- HfZrSi2O8 (space group I-4m2): PET-OMat-S (machine-learned potential) volume 11.1 Å^3/atom
- Cd4SSeTe2 (space group Pm), at 1.5 GPa: MACE-MPA-0 (machine-learned potential) volume 31.0 Å^3/atom